{"compound": "monoclinic YLaRbKTe4", "space_group": "P2/m", "system": "(001) in-plane biaxial strain of -1.6%", "method": "SOGGA", "strain energy [meV atom⁻¹]": 3.224, "average in-plane stress (σxx + σyy)/2 (tensile > 0) [GPa]": -0.874}
{"compound": "monoclinic SnSi4C", "space_group": "Cm", "method": "HSE12s", "average volume per atom [A^3/atom]": 18.5}